r²SCAN predicts that a silicon dangling bond with C_2O back-bonds near the interface of a SiO2 layer on 3C-SiC(001) (0.8 Å into the 3C-SiC from interface 1, total charge +1, reaction: Si-H + H in a bond of the channel → bare Si + H2) (remark: one path at one site in one model; the bonds that change differ from those named; the same calculation in HSE06 missed its lab check) has an energy of the initial state relative to the neutral dangling bond alone, H2 in the gas and a hole at the valence edge of 3C-SiC of -1.32 eV and an energy of the final state relative to the neutral dangling bond alone, H2 in the gas and a hole at the valence edge of 3C-SiC of -1.27 eV.